Computed values

| crystal | system | method | interatomic distance r(Ge-Si) for the bond to the departing group [Å] |
|---|---|---|---|
| fourth intermediate in the aqueous oxidation of the Ge-Si bond of Ge(OH)3-SiH3 (a cluster model of SiGe) by peracetic acid with HF | 3 further explicit waters, etchant at 1 mol/L, its parts already together, multistep oxidation; at this point: with the bond broken and nothing in its place | B3LYP-D4/C-PCM | 4.477 |